Simulation summary

When a PbZnIn2O6(10-14) slab in R3, rhombohedral is calculated with r2SCAN, the surface energy is 1.1 J/m².

We ran r2SCAN on a Zn5In2S8(301) slab in I-4m2, tetragonal (remark: may be polar) and found that its surface energy is 0.6 J/m².

We ran r2SCAN+rVV10 on a KSnSb(0001) slab in P6_3mc, hexagonal and found that its surface energy is 0.5 J/m².

We ran r2SCAN+rVV10 on a Ga2TeSe2(13-3) slab in Cc, monoclinic and found that its surface energy is 0.5 J/m².

We ran r2SCAN+rVV10 on an Y3GaN(210) slab in Pm-3m, cubic and found that its surface energy is 1.6 J/m².

We ran r2SCAN+rVV10 on a ThNi3B(011) slab in Imma, orthorhombic (no spin) and found that its surface energy is 2.0 J/m².

We ran r2SCAN on a tungsten(VI) oxide(110) slab in P2_1/c, monoclinic (remark: perhaps lowered by a distortion) and found that its surface energy is 0.6 J/m².

When an Ag2CuSbTe4(114) slab in I-42m, tetragonal is calculated with r2SCAN+rVV10, the surface energy is 0.4 J/m².

We ran r2SCAN+rVV10 on a Hg2ZnTe3(100) slab in Imm2, orthorhombic and found that its surface energy is 0.3 J/m².

When a Sc4Ni3Ir(321) slab in Im-3m, cubic (no spin) is calculated with r2SCAN, the surface energy is 1.7 J/m².

We ran LDA on a BaPdZn(10-13) slab in P6_3/mmc, hexagonal and found that its surface energy is 0.8 J/m².

When a MoSi2-type Ti2Pd(110) slab is calculated with r2SCAN, the surface energy is 2.1 J/m².